We ran r2SCAN+rVV10 on a Ru_B center in hexagonal boron nitride and found that its nearest-neighbour distance dNN of Ru (neighbour: N), charge +2 is 1.85 Å, its Ru dopant offset from the lattice site at q = +2 is 1.16 Å, its nearest-neighbour distance dNN of Ru (neighbour: N), charge +1 is 1.88 Å, its Ru dopant offset from the lattice site at q = +1 is 1.21 Å, its nearest-neighbour distance dNN of Ru (neighbour: N), charge 0 is 1.91 Å and its Ru dopant offset from the lattice site at q = 0 is 1.26 Å. We ran r²SCAN on interstitial Ru in GaAl7N8 (space group Cm) (an ordered alloy) and found that its nearest-neighbour distance dNN of Ru (neighbour: N), charge +3 is 2.03 Å, its nearest-neighbour distance dNN of Ru (neighbour: N), charge +2 is 2.16 Å, its nearest-neighbour distance dNN of Ru (neighbour: N), charge +1 is 2.16 Å, its nearest-neighbour distance dNN of Ru (neighbour: N), charge -1 is 2.01 Å and its nearest-neighbour distance dNN of Ru (neighbour: N), charge -2 is 2.09 Å. We ran r²SCAN on a Ru_Si center in sinoite (disilicon dinitride oxide) and found that its nearest-neighbour distance dNN of Ru (neighbour: N), charge -3 is 2.01 Å, its Ru dopant offset from the lattice site at q = -3 is 0.64 Å, its nearest-neighbour distance dNN of Ru (neighbour: N), charge -4 is 2.06 Å and its Ru dopant offset from the lattice site at q = -4 is 0.68 Å. When Ru on B's site in Al7BN8 (space group Cm) (an ordered alloy) is calculated with DD-RSH-CAM, the nearest-neighbour distance dNN of Ru (neighbour: N), charge 0 is 2.03 Å, the Ru dopant offset from the lattice site at q = 0 is 0.30 Å, the nearest-neighbour distance dNN of Ru (neighbour: N), charge -1 is 2.14 Å, the Ru dopant offset from the lattice site at q = -1 is 0.31 Å, the nearest-neighbour distance dNN of Ru (neighbour: N), charge -2 is 2.25 Å and the Ru dopant offset from the lattice site at q = -2 is 0.12 Å. When a Ru_Sc center in ordered Sc₀.₁₂₅Al₀.₈₇₅N (space group Cm, monoclinic) (ordered alloy) is calculated with r²SCAN (remark: this charge state isn't settled), the nearest-neighbour distance dNN of Ru (neighbour: N), charge -1 is 2.05 Å and the Ru dopant offset from the lattice site at q = -1 is 0.31 Å. When a Ruᵢ center in ordered In₀.₁₂₅Al₀.₈₇₅N (space group Cm, monoclinic) (ordered alloy) is calculated with r²SCAN (remark: this charge state isn't settled), the nearest-neighbour distance dNN of Ru (neighbour: N), charge +3 is 2.07 Å, the nearest-neighbour distance dNN of Ru (neighbour: N), charge +2 is 2.18 Å, the nearest-neighbour distance dNN of Ru (neighbour: N), charge +1 is 2.23 Å, the nearest-neighbour distance dNN of Ru (neighbour: N), charge -1 is 2.05 Å and the nearest-neighbour distance dNN of Ru (neighbour: N), charge -2 is 2.08 Å. We ran r²SCAN on Ru on Al's site in YAl3N4 (space group Cm) (an ordered alloy, on the 2a site with 4 N neighbours at a mean 1.95 Å) and found that its nearest-neighbour distance dNN of Ru (neighbour: N), charge 0 is 1.96 Å, its Ru dopant offset from the lattice site at q = 0 is 0.12 Å, its nearest-neighbour distance dNN of Ru (neighbour: N), charge -1 is 2.06 Å and its Ru dopant offset from the lattice site at q = -1 is 0.27 Å.